Computed values

Si, Ru in an interstitial position, charge +1, spin 1/2, about D2d symmetry, nucleus: Si with 4 Si at 2.35 Å, 5.95 Å from the atom with the most spin, mean of 4 alike by r²SCAN on HSE06 geometries => net spin within the atom's Voronoi cell 0.007 electrons
monoclinic HfO2 [P21/c], interstitial O next to interstitial O, charge -1, spin 1/2, about C1 symmetry, nucleus: Hf with 7 O at 2.05 to 2.25 Å, 3.02 Å from the atom with the most spin by DD-PBE0 on HSE06 geometries (remark: this charge is never the stable one) => net spin within the atom's Voronoi cell -0.009 electrons
quartz (SiO₂) [P3₂21], substitutional N on the O site next to substitutional C on the O site, charge 0, spin 1/2, about C1 symmetry, nucleus: Si with 4 O at 1.61 Å, 4.4 Å from the atom with the most spin by DD-PBE0 on HSE06 geometries => net spin within the atom's Voronoi cell 0.002 electrons
beta-Si3N4 [P63/m], Si on N's site next to interstitial O, charge 0, spin 1/2, on the N site with 3 Si at a mean 1.74 Å, about C1 symmetry, nucleus: Si with 1 O at 1.65 Å and 3 N at 1.70 to 1.81 Å, 2.64 Å from the atom with the most spin by DD-PBE0 on HSE06 geometries (remark: this charge is never the stable one) => net spin within the atom's Voronoi cell 0.040 electrons